Relaxed structures from a DFT study of SiHF adsorbed on Si-terminated HfSi(210) (axes b < c < a)

They can include metastable forms and reference structures, such as a clean host or a free molecule. Learned potentials proposed many of the starting structures, and made any amorphous part.

A slab (FHHf24Si25), relaxed in rev-vdW-DF2 with the first 20 atoms held:
51
Lattice="11.48 0 0 -4.7718 9.3161 0 0 0 22.5" pbc="T T F"
Si 0.788 1.233 6
Si 4.815 4.577 6
Si -1.598 5.891 6
Si 2.429 9.235 6
Hf 9.566 1.217 6.156
Hf 3.223 2.393 6.156
Hf 7.18 5.875 6.156
Hf 0.837 7.051 6.156
Hf 6.514 2.595 6.669
Hf 0.172 3.771 6.669
Hf 4.129 7.253 6.669
Hf -2.214 8.428 6.669
Si 4.923 0.411 6.825
Si 8.95 3.754 6.825
Si 2.537 5.069 6.825
Si 6.564 8.412 6.825
Si 2.329 3.303 8.543
Si 7.395 4.618 8.543
Si -0.057 7.961 8.543
Si 5.009 9.276 8.543
Hf 2.297 9.28 8.747
Hf 0.739 1.109 8.761
Hf 4.685 4.615 8.757
Hf -1.648 5.766 8.754
Hf 1.644 5.994 9.232
Hf 4.039 1.335 9.255
Hf 9.171 2.482 9.25
Si 0.073 3.76 9.343
Hf 6.787 7.144 9.252
Si 6.456 2.529 9.386
Si 4.063 7.187 9.35
Si -2.315 8.419 9.352
Hf 2.228 3.38 11.17
Hf 7.376 4.534 11.191
Hf -0.162 7.991 11.225
Hf 4.991 9.19 11.185
Si -0.142 2.084 11.341
Si 4.968 3.356 11.338
Si -2.551 6.728 11.341
Si 2.575 7.968 11.27
Hf 1.565 0.071 11.632
Hf -0.787 4.75 11.625
Hf 4.346 5.91 11.625
Hf 6.751 1.241 11.757
Si 3.88 1.311 12.018
Si 1.618 5.851 12.047
Si 9.059 2.559 12.056
Si 6.646 7.196 12.073
Si 0.118 9.105 13.567
F 6.471 0.624 13.857
H 4.32 0.181 14.902

A slab (FHHf24Si25), relaxed in rev-vdW-DF2 with the first 20 atoms held:
51
Lattice="11.48 0 0 -4.7718 9.3161 0 0 0 22.5" pbc="T T F"
Si 0.788 1.233 6
Si 4.815 4.577 6
Si -1.598 5.891 6
Si 2.429 9.235 6
Hf 9.566 1.217 6.156
Hf 3.223 2.393 6.156
Hf 7.18 5.875 6.156
Hf 0.837 7.051 6.156
Hf 6.514 2.595 6.669
Hf 0.172 3.771 6.669
Hf 4.129 7.253 6.669
Hf -2.214 8.428 6.669
Si 4.923 0.411 6.825
Si 8.95 3.754 6.825
Si 2.537 5.069 6.825
Si 6.564 8.412 6.825
Si 2.329 3.303 8.543
Si 7.395 4.618 8.543
Si -0.057 7.961 8.543
Si 5.009 9.276 8.543
Hf 4.684 4.614 8.748
Hf 0.74 1.107 8.758
Hf -1.648 5.761 8.755
Hf 2.3 9.272 8.759
Hf 4.028 1.337 9.242
Hf 1.641 5.994 9.241
Hf 6.792 7.148 9.239
Hf 9.184 2.496 9.263
Si -2.31 8.417 9.35
Si 6.449 2.52 9.357
Si 0.083 3.763 9.368
Si 4.066 7.184 9.352
Hf 2.248 3.34 11.185
Hf 7.346 4.525 11.221
Hf -0.146 8 11.185
Hf 5.011 9.161 11.18
Si -0.11 2.068 11.322
Si 4.933 3.314 11.341
Si -2.535 6.751 11.28
Si 2.571 7.985 11.35
Hf 1.589 0.075 11.635
Hf 6.721 1.245 11.639
Hf 4.361 5.904 11.627
Hf -0.783 4.747 11.713
Si 9.085 2.427 12.032
Si 6.656 7.221 12.047
Si 3.982 1.194 12.066
Si 1.624 5.857 12.056
Si 8.582 4.291 13.492
H -1.394 4.887 13.661
F 8.444 3.857 15.049

A slab (FHHf24Si25), relaxed in rev-vdW-DF2 with the first 20 atoms held:
51
Lattice="11.48 0 0 -4.7718 9.3161 0 0 0 22.5" pbc="T T F"
Si 0.788 1.233 6
Si 4.815 4.577 6
Si -1.598 5.891 6
Si 2.429 9.235 6
Hf 9.566 1.217 6.156
Hf 3.223 2.393 6.156
Hf 7.18 5.875 6.156
Hf 0.837 7.051 6.156
Hf 6.514 2.595 6.669
Hf 0.172 3.771 6.669
Hf 4.129 7.253 6.669
Hf -2.214 8.428 6.669
Si 4.923 0.411 6.825
Si 8.95 3.754 6.825
Si 2.537 5.069 6.825
Si 6.564 8.412 6.825
Si 2.329 3.303 8.543
Si 7.395 4.618 8.543
Si -0.057 7.961 8.543
Si 5.009 9.276 8.543
Hf 2.304 9.27 8.748
Hf 0.749 1.102 8.754
Hf 4.682 4.612 8.762
Hf -1.647 5.761 8.764
Hf 9.181 2.488 9.241
Hf 1.639 6.012 9.227
Hf 6.794 7.145 9.249
Hf 4.021 1.337 9.258
Si 6.45 2.523 9.35
Si 0.085 3.759 9.351
Si 4.069 7.18 9.36
Si -2.309 8.413 9.381
Hf 2.236 3.353 11.219
Hf 7.384 4.517 11.187
Hf -0.129 7.941 11.171
Hf 5 9.179 11.182
Si -0.152 2.063 11.271
Si 4.976 3.308 11.341
Si 2.578 7.971 11.333
Si -2.534 6.727 11.359
Hf 6.809 1.244 11.608
Hf -0.785 4.747 11.632
Hf 4.355 5.886 11.631
Hf 1.59 0.075 11.771
Si 4.142 1.101 12.037
Si 9.081 2.545 12.067
Si 1.608 5.867 12.053
Si 6.646 7.179 12.059
Si 2.605 2.261 13.562
F 1.594 0.799 13.866
H 3.342 2.21 14.87

A slab (FHHf24Si25), relaxed in rev-vdW-DF2 with the first 20 atoms held:
51
Lattice="11.48 0 0 -4.7718 9.3161 0 0 0 22.5" pbc="T T F"
Si 0.788 1.233 6
Si 4.815 4.577 6
Si -1.598 5.891 6
Si 2.429 9.235 6
Hf 9.566 1.217 6.156
Hf 3.223 2.393 6.156
Hf 7.18 5.875 6.156
Hf 0.837 7.051 6.156
Hf 6.514 2.595 6.669
Hf 0.172 3.771 6.669
Hf 4.129 7.253 6.669
Hf -2.214 8.428 6.669
Si 4.923 0.411 6.825
Si 8.95 3.754 6.825
Si 2.537 5.069 6.825
Si 6.564 8.412 6.825
Si 2.329 3.303 8.543
Si 7.395 4.618 8.543
Si -0.057 7.961 8.543
Si 5.009 9.276 8.543
Hf 2.3 9.284 8.742
Hf 0.737 1.105 8.766
Hf 4.682 4.622 8.751
Hf -1.644 5.77 8.757
Hf 4.03 1.34 9.243
Hf 1.644 5.994 9.232
Hf 6.803 7.132 9.239
Hf 9.171 2.481 9.265
Si 6.443 2.533 9.369
Si 0.071 3.757 9.354
Si 4.068 7.191 9.355
Si -2.306 8.422 9.359
Hf 2.243 3.353 11.182
Hf 7.345 4.578 11.171
Hf -0.137 8.009 11.182
Hf 4.997 9.17 11.226
Si -0.136 2.101 11.346
Si 4.946 3.326 11.337
Si -2.527 6.75 11.34
Si 2.558 7.986 11.273
Hf 1.594 0.099 11.641
Hf -0.757 4.79 11.626
Hf 4.372 5.908 11.627
Hf 6.753 1.255 11.712
Si 9.044 2.695 12.047
Si 3.988 1.196 12.065
Si 1.634 5.88 12.058
Si 6.675 7.196 12.06
Si 8.869 0.705 13.514
H 7.269 0.836 13.676
F 9.227 1.122 15.041

A slab (FHHf24Si25), relaxed in rev-vdW-DF2 with the first 20 atoms held:
51
Lattice="11.48 0 0 -4.7718 9.3161 0 0 0 22.5" pbc="T T F"
Si 0.788 1.233 6
Si 4.815 4.577 6
Si -1.598 5.891 6
Si 2.429 9.235 6
Hf 9.566 1.217 6.156
Hf 3.223 2.393 6.156
Hf 7.18 5.875 6.156
Hf 0.837 7.051 6.156
Hf 6.514 2.595 6.669
Hf 0.172 3.771 6.669
Hf 4.129 7.253 6.669
Hf -2.214 8.428 6.669
Si 4.923 0.411 6.825
Si 8.95 3.754 6.825
Si 2.537 5.069 6.825
Si 6.564 8.412 6.825
Si 2.329 3.303 8.543
Si 7.395 4.618 8.543
Si -0.057 7.961 8.543
Si 5.009 9.276 8.543
Hf 0.734 1.111 8.756
Hf 4.685 4.604 8.753
Hf -1.65 5.764 8.76
Hf 2.296 9.269 8.77
Hf 4.025 1.346 9.222
Hf 9.171 2.485 9.247
Hf 6.798 7.144 9.248
Si 0.076 3.762 9.349
Hf 1.649 6.006 9.252
Si 4.084 7.175 9.334
Si 6.454 2.519 9.387
Si -2.314 8.424 9.35
Hf 2.239 3.322 11.166
Hf 7.37 4.528 11.193
Hf -0.158 7.991 11.247
Hf 4.992 9.184 11.184
Si -0.152 2.077 11.336
Si -2.547 6.727 11.348
Si 2.599 7.953 11.275
Si 4.958 3.314 11.357
Hf 1.573 0.08 11.628
Hf -0.796 4.742 11.63
Hf 4.361 5.895 11.616
Hf 6.749 1.23 11.754
Si 3.928 1.232 11.993
Si 1.636 5.801 12.035
Si 9.054 2.552 12.065
Si 6.651 7.192 12.067
Si 1.134 8.254 13.486
F 6.504 0.612 13.849
H 2.084 7.635 14.478
